DFT results

Within vdW-DF-cx, trigonal Cd3SeTe2 (P3m1, #156) is found to have an atomic volume of 32.8 Å³/atom.